With RPBE ΔSCF on r2SCAN+rVV10 geometries, we obtain for a C atom (in C8H27HfN4; bonded to 3 H and N; one of 8 alike) of reacted Hf(NMe2)4 (turned into C8H27HfN4 (with H3 from the slab, on O)) on TiN(111), with a full layer of O in the places of the next N, and H on one O in three (coverage 0.62 per nm²) (remark: not checked against measurements; an idealized termination; other products may be lower; the hole is probably overscreened in this small cell) a core-level C 1s binding-energy shift (relative to C bonded to 3 H and N in gaseous Hf(NMe2)4, a mean over 8 such atoms, after adding the adsorbate-free surface's work function) of -0.29 eV.